Simulation summary

Q: What does DD-PBE0 on HSE06 geometries give for Sc on the Mg site neighboring a H interstitial (Sc(Mg)–H(i)) in periclase (MgO) (charge +1, spin 1/2, about C3v symmetry, nucleus: Mg with 1 H at 1.88 Å and 6 O at 2.04 to 2.24 Å, 1.88 Å from the atom with the most spin, mean of 3 alike) (remark: this charge is never the stable one; the isotropic part lacks core polarization)?
A: The isotropic ²⁵Mg hyperfine coupling a is 2.75 MHz and the axial ²⁵Mg hyperfine coupling b (A∥ = a + 2b) is -0.53 MHz.